With MACE-MPA-0 (machine-learned potential), we obtain for neutral Li_i in hexagonal LaH3O3 (P6_3/m) (28-atom cell, from the pure elements) a defect formation energy of -0.48 eV.

Calculations on a tetragonal Nb2WCrC2(110) slab (P4mm) (6.7 Å film) with HISS yield a N(E) within ~0.2 eV of EF of 0.220 states/eV per atom.

With HSE, we obtain for tetragonal TiPd (P4/mmm) (remark: doubtful: it includes the strain energy of another functional's geometry) a formation energy of -0.55 eV/atom.

With r2SCAN+rVV10, we obtain for monoclinic Fr2Na3Br5 (C2/m) a calculated band gap of 4.34 eV.